Calculated properties

Task: estimate the PBEsol on HSE06 geometries result for interstitial C next to interstitial C in diamond cubic Si [Fd-3m] (charge -1, spin 1/2, about Cs symmetry, nucleus: Si with 2 C at 1.78 to 1.86 Å and 3 Si at 2.32 to 2.48 Å, 1.86 Å from the atom with the most spin, mean of 2 alike).
Answer: atomic spin population (Voronoi partitioning) 0.021 electrons